HSE06 on r2SCAN geometries predicts that a Zn atom (bonded to 4 O; 3.96 Å from the defect) at an O vacancy holding one H (charge +1; as H on metal; the missing O was bonded to 2 In and 1 Ga; nearest metals In at 2.0 Å, Ga at 2.0 Å, In at 2.1 Å, Ga at 3.0 Å and In at 3.5 Å) in InGaZnO4 (amorphous, low density, 5.24 g/cm³) (remark: such values missed their lab check; a learned potential made the glass) has a ⁶⁷Zn quadrupolar coupling constant C_Q of 29.9 MHz.